First-principles data

Mg6Ge2Si [Immm] by r2SCAN with spin–orbit coupling (remark: The undoped crystal's own electrons and holes change the coefficient by 10 μV/K or more up to 10¹⁹ per cm³ at 600 K and up to 10²⁰ at 900 K, and the second set's often at heavier doping and lower temperature too. Those values, of which some even have their sign reversed, hang on the gap, and on giving electrons and holes the same relaxation time. r2SCAN usually makes a gap too narrow. HSE06 gives these bands a gap of 0.47 eV) => conductivity-to-relaxation-time ratio (undoped, a direction, 300 K) 0.0014 ×10¹⁸ per Ω m s, conductivity-to-relaxation-time ratio (undoped, a direction, 600 K) 0.20 ×10¹⁸ per Ω m s, conductivity-to-relaxation-time ratio (undoped, a direction, 900 K) 1.4 ×10¹⁸ per Ω m s, intrinsic electrical conductivity in the b direction divided by the relaxation time at room temperature 0.0014 ×10¹⁸ per Ω m s, intrinsic electrical conductivity in the b direction divided by the relaxation time at 600 K 0.20 ×10¹⁸ per Ω m s, intrinsic electrical conductivity in the b direction divided by the relaxation time at 900 K 1.4 ×10¹⁸ per Ω m s
Cd2CaP2 [P-3m1] by r2SCAN with spin–orbit coupling => σ/τ at zero doping and T = 900 K 0.0019 ×10¹⁸ per Ω m s